Simulation summary

r2SCAN+D3(BJ) run on monoclinic Al6PAs5 (C2), (100) surface, 17.9 Å thick film finished: theoretical smallest direct gap = 1.330 eV
DFT (LDA) run on tetragonal TaNi2Al3 (P4/mmm), (110) surface, 8.1 Å thick film finished: density of states within about 0.2 eV of the Fermi energy = 0.612 states/eV per atom
DFT-r2SCAN run on hexagonal Mg6ZnIn2 (P-62m), neutral antisite In on the Mg sublattice (In_Mg) (13-fold site), supercell size: 27 atoms, reference: pure elements finished: formation energy E_f = 0.30 eV
PBE0 run on Sr4IrO6 (R-3c), Se substituting for O, 1 in 24 (remark: doubtful) finished: theoretical maximum gap around the Fermi energy = 2.110 eV